TaAu2 (P6/mmm) by DFT-PBEsol -> resistivity of a square wire of width 8 nm at room temperature 9.1 μΩ·cm